DFT results

crystal, space group, theory, result
Mo5B3, I4/mcm, r2SCAN meta-GGA, total magnetic moment per atom 0.00 Bohr magnetons per atom
BeAl2Ge2As4, P21/c, r²SCAN+rVV10, total magnetic moment per atom 0.00 Bohr magnetons per atom
monoclinic BaTe2O7, "C2/c, #15", DD-RSH-CAM with spin-orbit coupling, theoretical energy band gap 3.61 eV
monoclinic Si3As2Se3, "P2/c, #13", r²SCAN+rVV10, total magnetic moment per atom 0.00 Bohr magnetons per atom
orthorhombic Sm6Fe2Ga, "Immm, #71", r2SCAN meta-GGA, atomic volume 26.7 Å³/atom
orthorhombic SrLuAgTe3, "Cmcm, #63", r²SCAN+rVV10, total magnetic moment per atom 0.00 Bohr magnetons per atom
trigonal Lu2Cr7N9, "P-3m1, #164", HSE06 hybrid DFT, maximum on-site magnetic moment 2.51 Bohr magnetons; saturation magnetization 0.00 T; energy of the lowest non-ferromagnetic order relative to the ferromagnetic state -189 meV per magnetic atom
rhombohedral Sr7Sn(BO3)6, "R-3, #148", HSE06 hybrid DFT, theoretical energy band gap 5.70 eV